Simulation summary

crystal; case; functional; remark; energy of the transition state relative to the gas-phase reactant [eV]
CH3CH(CH3)OH* dissociation to CH3CH(CH3)O* and H* on Ir(111) with 1.9 preadsorbed methylcyclopentadienyl groups per nm²; 1.61 nm² cell; RPBE//rev-vdW-DF2; any barrier to entering the layer is left out; 1.23
the reaction (CH3)3CNH2* → (CH3)3CNH* + H* on Mo(110) precovered with 5.3 Br per nm²; 1.12 nm² cell; RPBE//rev-vdW-DF2; "the layer rearranges into a higher form than its reference, and a lower one may exist; any barrier to entering the layer is left out"; 1.58
N2H4* → 2 NH2* on Cp-precovered Rh(111) (1.9 Cp/nm²); 1.57 nm² cell; r2SCAN+rVV10//rev-vdW-DF2; "the same calculation in rev-vdW-DF2 missed its lab check on clean surfaces' barriers; any barrier to entering the layer is left out; the slab's lower magnetic state isn't used"; -0.88
reaction Ru(C2H5)Cp(CO)2* → Ru(C2H4)Cp(CO)2* + H* on Ru(10-15) precovered with 8.9 O per nm²; 1.69 nm² cell; optB88-vdW//rev-vdW-DF2; "the same calculation in rev-vdW-DF2 missed its lab check on clean surfaces' barriers; the layer has a lower arrangement that the search missed; the layer rearranges into a higher form than its reference, and a lower one may exist; the search may have missed a lower arrangement of the layer; further bonds break past the saddle"; -0.53